| Crystal | Symmetry | Method | ΔEf [eV/atom] |
|---|---|---|---|
| Ag2Au7Cu | C2 | DFT (r2SCAN) | -0.04 |
| Al5Ir4W | P4/mmm | DFT (r2SCAN) | -0.79 |